1. SnPdS4 (space group No. 10): r2SCAN+rVV10 electron mass within layers 0.40 m_e, electron density of states mass 1.1 m_e, effective density of conduction states at 300 K 2.8e+19 per cm³, distance to the next conduction band 1.23 eV, hole mass 1.1 m_e, hole mass within layers 2.7 m_e